DFT results

crystal; space group; system; functional; remark; result
MgZnZr2O6; R3; -; mBJ; -; hole mass (harmonic mean over directions) 2.291 m_e
K2SnGeBr6; Pm; -; DFT-r2SCAN; doubtful; hole mass (harmonic mean over directions) 0.924 m_e
Pb2SSe; -; 2D sheet; DFT-PBE; doubtful; hole mass (harmonic mean over directions) 0.220 m_e
Mg5Zn2O7; C2/m; -; DFT-r2SCAN; -; hole mass (harmonic mean over directions) 2.091 m_e
hexagonal boron nitride; -; -; rev-vdW-DF2; doubtful; hole mass (harmonic mean over directions) 1.145 m_e
AlB3N4; P-4m2; -1.5% biaxial strain in the (110) plane; SCAN; -; "hole mass (harmonic mean over directions) 0.803 m_e; energy relative to the unstrained cell 6.964 meV/atom; mean in-plane stress, positive in tension -10.87 GPa"
Al8P7As; R3m; -; DFT-PBE; -; hole mass (harmonic mean over directions) 0.406 m_e
NaBaZrBiO6; F-43m; -; DFT-PBE; doubtful; hole mass (harmonic mean over directions) 1.484 m_e
HfGeSi4N8; Pm; -; DFT-PBEsol; -; "hole mass (harmonic mean over directions) 1.246 m_e; shear modulus (Hill average) 39.38 GPa; Young's modulus (Hill average) 110.8 GPa; Poisson's ratio (Hill average) 0.407; longitudinal speed of sound in a polycrystal 7.236 km/s"
GaAl2N3; Pm; +1% uniaxial strain along [010], other dimensions held; DFT-PBE; -; "hole mass (harmonic mean over directions) 0.598 m_e; energy relative to the unstrained cell 1.212 meV/atom; uniaxial stress, positive in tension 3.667 GPa"
alpha-vanadia; Pmmn; +1% biaxial strain in the (100) plane, other dimensions held; DFT-PBEsol; -; "hole mass (harmonic mean over directions) 3.124 m_e; energy relative to the unstrained cell 0.954 meV/atom; mean in-plane stress, positive in tension 1.417 GPa"
Sc2BiFeO6; Cm; -; DFT-PBE; doubtful; hole mass (harmonic mean over directions) 1.585 m_e
YAl3O6; R3; -; DFT-r2SCAN; doubtful; hole mass (harmonic mean over directions) 1.103 m_e
BaSrTi2O6; P4/mmm; -; DFT-r2SCAN; doubtful; hole mass (harmonic mean over directions) 1.138 m_e
WMoSe4; P-6m2; +1% biaxial strain in the (0001) plane; r2SCAN+D3(BJ); -; "hole mass (harmonic mean over directions) 0.814 m_e; energy relative to the unstrained cell 3.078 meV/atom; mean in-plane stress, positive in tension 2.366 GPa"
CsMgCl3 (caesium magnesium chloride); R-3m; -; DFT-PBEsol; -; hole mass (harmonic mean over directions) 1.608 m_e